Compound	Space group	System	Method	Remark	ΔEf [eV atom⁻¹]
zinc indium selenide (ZnIn₂Se₄)	No. 111	-	DFT (LDA)	-	-0.5
Mg₄CdHgTe₆	No. 1	-	DFT-HSE06	-	-0.8
cubic double perovskite Sr₂WCdO₆	No. 225	-	DFT-HSE06	doubtful: it includes the strain energy of another functional's geometry	-2.4
In₆GaBi	No. 123	-	optPBE-vdW	doubtful: it includes the strain energy of another functional's geometry	0.0
C₆H₁₂N₃OP	No. 160	-	rVV10	-	-0.2
Cd2HgZn2Te5	R3m	R3m order with 30% unlike pairs	DFT-PBEsol	-	-0.3
Zr₅In₃	No. 65	-	DFT-HSE06	-	-0.3
Rh2GeAs	Pmc21	-	DFT-r2SCAN	-	-0.6
Zr3Ga3Al2	Pmmm	-	DFT-PBEsol	-	-0.5
HgCd₃Se₂Te₂	No. 156	-	MS0	-	-0.5
Cs₂Cu₂HfTe₄	No. 21	-	rSCAN	doubtful: it includes the strain energy of another functional's geometry	-0.8
Co3Ni2Si5	P4/mmm	-	DFT (LDA)	doubtful: it includes the strain energy of another functional's geometry	-0.5